First-principles data

compound & system & theory & remark & energy of the heaped or upright form less the flat-lying form [eV] \\
\hline
a 4-atom Au cluster on α-cristobalite SiO2(101) with 4.9 single silanols per nm² & unreacted with the surface & HSE06+D3(BJ)//r2SCAN+rVV10 & the same calculation in r2SCAN+rVV10 missed its lab check; may include a change of the surface itself & -0.21 \\
4-atom Ni nucleus on a Rh(111) substrate & unreacted with the surface & RPBE & the same calculation in r2SCAN+rVV10 missed its lab check & 0.65 \\
Cu_n (n = 3) on O-precovered W(110) (½ ML O in threefold hollows, 2×1 periodicity) & unreacted with the surface & r2SCAN+rVV10 & this method missed its lab check & 0.99 \\
Au_2 on TiN(111) whose next N layer is fully replaced by NH & unreacted with the surface & r2SCAN+rVV10 & this method missed its lab check; an idealized termination & -0.26 \\
6-atom W nucleus on a Cu(100) substrate & unreacted with the surface & r2SCAN+rVV10 & this method missed its lab check; rests on an intact structure that is metastable against reacting with the surface & 0.29 \\
Ti_6 cluster on monolayer WS2 & unreacted with the surface & r2SCAN+rVV10 & this method missed its lab check; rests on an intact structure that is metastable against reacting with the surface & -0.32 \\
adsorbed Al6 cluster on the basal plane of monolayer 1T-PtSe2 & unreacted with the surface & r2SCAN+rVV10 & this method missed its lab check; a larger cell may hold a lower, longer shape; rests on an intact structure that is metastable against reacting with the surface & -0.03 \\
Re_4 cluster on monolayer WSe2 & unreacted with the surface & rev-vdW-DF2 & the same calculation in r2SCAN+rVV10 missed its lab check & -0.58 \\
Au_6/(2×2)-O/Ru(0001) (θ_O = 0.25 ML, O at hcp sites) & unreacted with the surface & RPBE & the same calculation in r2SCAN+rVV10 missed its lab check; a larger cell may hold a lower, longer shape & -0.09 \\
2-atom Ir nucleus on a Pt(111) substrate & unreacted with the surface & DFT (PBEsol) & the same calculation in r2SCAN+rVV10 missed its lab check & 2.12 \\
5-atom Au nucleus on a Ta(110) substrate & unreacted with the surface & r2SCAN+rVV10 & this method missed its lab check & 1.66 \\
In_4 on 2D hexagonal BN (monolayer) & unreacted with the surface & rev-vdW-DF2 & the same calculation in r2SCAN+rVV10 missed its lab check & 0.43 \\
clean α-Al2O3(0001) surface with an adsorbed Pt_3 cluster & unreacted with the surface & r2SCAN+rVV10 & this method missed its lab check; the flat form isn't level & 0.42 \\
Ag_3 on unpassivated Si(100) p(2×2) (buckled-dimer reconstruction) & unreacted with the surface & rev-vdW-DF2 & the same calculation in r2SCAN+rVV10 missed its lab check; may include a change of the surface itself; the heaped form may be barely stable, or a saddle & 1.11 \\
4-atom Mo cluster on the bare GaN(10-10) surface & unreacted with the surface & rev-vdW-DF2 & the same calculation in r2SCAN+rVV10 missed its lab check; rests on an intact structure that is metastable against reacting with the surface & 0.60 \\
Al_6 on unpassivated Ge(100) p(2×2) (buckled-dimer reconstruction) & unreacted with the surface & HSE06+D3(BJ)//r2SCAN+rVV10 & the same calculation in r2SCAN+rVV10 missed its lab check; may include a change of the surface itself; an atom lies within the surface; a larger cell may hold a lower, longer shape; the flat form isn't level & 0.43 \\
adsorbed copper cluster of 6 atoms on the clean Ta-terminated θ-TaN(0001) surface & unreacted with the surface & r2SCAN+rVV10 & this method missed its lab check; a larger cell may hold a lower, longer shape; the program warned about an electronic state; the slab's magnetism may be an artefact & 1.47 \\
4-atom Sb cluster on the bare AlN(10-10) surface & unreacted with the surface & HSE06+D3(BJ)//r2SCAN+rVV10 & the same calculation in r2SCAN+rVV10 missed its lab check & 1.72 \\
a 2-atom Ir cluster on monolayer MoTe2 & unreacted with the surface & rev-vdW-DF2 & the same calculation in r2SCAN+rVV10 missed its lab check; rests on an intact structure that is metastable against reacting with the surface & 0.37 \\
adsorbed Mo4 cluster on the basal plane of monolayer 1T-HfS2 & unreacted with the surface & HSE06+D3(BJ)//r2SCAN+rVV10 & the same calculation in r2SCAN+rVV10 missed its lab check; rests on an intact structure that is metastable against reacting with the surface; the program warned about an electronic state; the flat form isn't level & -0.43 \\
a 5-atom Cu cluster on Ir(111) & unreacted with the surface & RPBE & the same calculation in r2SCAN+rVV10 missed its lab check & 0.60 \\
a 3-atom In cluster on bare MgO(100) & unreacted with the surface & DFT (PBEsol) & the same calculation in r2SCAN+rVV10 missed its lab check & 0.20 \\
a 6-atom Mo cluster on bare β-Mo2N(001) & unreacted with the surface & r2SCAN+rVV10 & this method missed its lab check; the slab's magnetism may be an artefact & 0.23 \\
3-atom Ru cluster on the bare TaC(100) surface & unreacted with the surface & DFT (PBEsol) & the same calculation in r2SCAN+rVV10 missed its lab check & 2.19 \\